DFT results

Calculations on a surface Hf atom (bonded to 3 O and 4 F, and to O of the adsorbate; 2.1 Å below the adsorbate-free surface's top heavy atom) beside intact adsorbed acetic acid on monoclinic HfO₂(1̄11) fluorinated to 18.3 F atoms/nm² (adsorption density 0.76 nm⁻²) with r2SCAN ΔSCF on r2SCAN+rVV10 geometries (remark: its lab check passed, but had no case like this; the surface is metastable, as it has a lower form; a bond of the surface opens; less sure for a transition metal in a compound) yield a core-level Hf 4f7/2 binding-energy shift (relative to the substrate's own line) of 1.05 eV, an initial-state part of the Hf 4f7/2 shift (relative to the substrate's own line) of 0.80 eV and a final-state (screening) part of the Hf 4f7/2 shift (relative to the substrate's own line) of 0.25 eV.